Computed values

Calculations on the aqueous reaction NH2OH + H16OSi10 (SMILES O[Si]12[SiH2][SiH]3[SiH2][SiH]([SiH2][SiH]([SiH2]3)[SiH2]1)[SiH2]2) → H19NO2Si10 (SMILES NO[Si]1(O)[SiH2][SiH]2[SiH2][SiH]([SiH3])[SiH2][SiH]([SiH2]2)[SiH2]1) (undissociated molecules at 1 mol/L in pure water, no explicit solvent) with PBE0-D3(BJ)/SMD//B3LYP-D4 (remark: checked against only a few measurements) yield a Gibbs energy of reaction at 25 °C of -26.0 kJ/mol.
With DLPNO-CCSD(T)/CBS//B3LYP-D4 plus ωB97M-V/SMD solvation, we obtain for the aqueous reaction HF + SiH2(OH)2 → SiHF(OH)2 + H2 (undissociated molecules at 1 mol/L in pure water, no explicit solvent) (remark: checked against only a few measurements; the continuum hydrates HF too weakly) a Gibbs energy of reaction at 25 °C of -126.8 kJ/mol.
With PBE0-D3(BJ)/SMD//B3LYP-D4, we obtain for the solution-phase reaction HF + Si(OH)3(SbH2) → SiF(OH)3 + SbH3 (solvent: water) (purely implicit solvation in pure water, undissociated molecules at 1 M) (remark: checked against only a few measurements; the continuum hydrates HF too weakly) a Gibbs energy of reaction at 25 °C of -114.1 kJ/mol.
With LC-ωPBE-D3(BJ)/SMD//B3LYP-D4, we obtain for the solution-phase reaction S(O)2(OH)(OOH) + GeH(GeH3)3 → H2SO4 + Ge(OH)(GeH3)3 (solvent: water) (purely implicit solvation in pure water, undissociated molecules at 1 M) (remark: checked against only a few measurements) a Gibbs energy of reaction at 25 °C of -373.9 kJ/mol.
With ωB97M-V/SMD//B3LYP-D4, we obtain for the solution-phase reaction SiH2F(SiH3) + H2O2 → H2O + SiHF(OH)(SiH3) (solvent: water) (purely implicit solvation in pure water, undissociated molecules at 1 M) (remark: checked against only a few measurements) a Gibbs energy of reaction at 25 °C of -438.5 kJ/mol and an electronic energy of reaction of -456.8 kJ/mol.
Calculations on the aqueous process that converts H2O + Sc(OH)2(OScCl2(H2O))(H2O) to ScCl2(OH)(H2O) + Sc(OH)3(H2O) (purely implicit solvation in pure water, undissociated molecules at 1 M) with r²SCAN-D4/SMD//B3LYP-D4 (remark: checked against only a few measurements) yield a Gibbs energy of reaction at 25 °C of 37.8 kJ/mol.
Calculations on the aqueous reaction CH3COOH + Si(OH)3(OSiF3) → SiF3(OC(O)(CH3)) + Si(OH)4 (undissociated molecules at 1 mol/L in pure water, no explicit solvent) with ωB97M-V/C-PCM//B3LYP-D4 (remark: checked against only a few measurements) yield a Gibbs energy of reaction at 25 °C of 40.5 kJ/mol.
Calculations on the solution-phase reaction H2O2 + GeF2(OH)(GeH3) → H2O + GeF2(OH)(OGeH3) (solvent: water) (purely implicit solvation in pure water, undissociated molecules at 1 M) with ωB97M-V/C-PCM//B3LYP-D4 (remark: checked against only a few measurements) yield a Gibbs energy of reaction at 25 °C of -344.1 kJ/mol.